the reaction Ir(acac)3(g) + 11 HCOOH(g) → Ir(s) + 2 CO2(g) + 24 CO(g) + 43/2 H2(g), acac: acetylacetonate
functional: r²SCAN+rVV10//rev-vdW-DF2
remark: this method missed its lab check, putting depositions too far uphill
electronic reaction energy: 34.23 eV
reaction free energy with each gas at 1 bar (200 °C): 5.00 eV
reaction free energy with each gas at 1 bar (300 °C): 0.10 eV
reaction free energy with each gas at 1 bar (400 °C): -4.83 eV